Simulation summary

glassy Ta0.44Zr0.37Hf0.19O2.22 / r²SCAN+rVV10 (remark: a learned potential made the glass) / mass per unit volume 7.059 g/cc / E 109 GPa / average cation CN 6.05 / mean nearest-neighbour bond distance 2.056 Å / formation energy per atom -3.36 eV atom⁻¹
amorphous Ti63Hf20La17 oxide / r²SCAN+rVV10 (remark: a learned potential made the glass) / mass per unit volume 5.566 g/cc / E 116 GPa / average cation CN 6.15 / mean nearest-neighbour bond distance 2.104 Å / formation energy per atom -3.50 eV atom⁻¹
glassy Zn0.42Ga0.3Sn0.14W0.14O1.57 / r²SCAN (remark: a learned potential made the glass) / DC dielectric constant 12.0
amorphous Sb19Ge13Te68 / r²SCAN+rVV10 (remark: a learned potential made the glass) / mass per unit volume 5.691 g/cc / E 21.2 GPa / average coordination number Z 2.63 / mean nearest-neighbour bond distance 2.803 Å / formation energy per atom 0.0365 eV atom⁻¹
glassy Ti0.62Hf0.38O2 / r²SCAN (remark: a learned potential made the glass) / DC dielectric constant 23.3
glassy Ta0.42Al0.39Hf0.19O2.015 / r²SCAN+rVV10 (remark: a learned potential made the glass) / mass per unit volume 6.767 g/cc / E 119 GPa / average cation CN 5.38 / mean nearest-neighbour bond distance 1.947 Å / formation energy per atom -3.21 eV atom⁻¹
amorphous In56Al19Zn19Ga6 oxide / r²SCAN with HSE06's shift (remark: a learned potential made the glass) / refractive index n at λ = 633 nm 2.011
Ta16.4Ge6.7Nb5.5Pb1.8O69.7 glass / r²SCAN (remark: a learned potential made the glass) / DC dielectric constant 17.4
amorphous Sb28Ge10Te37S25 / r²SCAN (remark: a learned potential made the glass) / DC dielectric constant 29.8
glassy Sb48Se52 / r²SCAN with HSE06's shift (remark: a learned potential made the glass; this method failed a lab check: Tauc gap, between like materials) / calculated E_Tauc 0.997 eV
glassy Zr0.53Ti0.47O2 / r²SCAN with HSE06's shift (remark: a learned potential made the glass) / calculated E_Tauc 4.24 eV / refractive index n at λ = 633 nm 2.283
glassy As17Se71.5Si11.5 / HSE (remark: a learned potential made the glass) / calculated bandgap without tail states 2.43 eV